Computed values

low quartz SiO2(0001) with 9.7 F per square nanometre plus 5.6 adsorbed HF per square nanometre, 1.44 nm² surface cell / r2SCAN+rVV10 (remark: a rebuilt layer, which a real surface needn't reach; from a provisional projection) / mean F-Si ICOHP (added F bonded to 1 Si) -9.20 eV / mean F-Si bond order ICOBI (added F bonded to 1 Si) 0.68
β-Si3N4(10-10) with 4.5 NH2 and 4.5 NH per nm², after F-for-NH2 exchange at 1.5 per nm², 1.32 nm² surface cell / r2SCAN+rVV10 (remark: from a provisional projection) / mean F-Si ICOHP (added F bonded to 1 Si) -8.26 eV / mean F-Si bond order ICOBI (added F bonded to 1 Si) 0.60